When monoclinic ordered ZnSe0.5Te0.5 (Pm) is calculated with SCAN, the mean electron mass is 0.11 electron masses.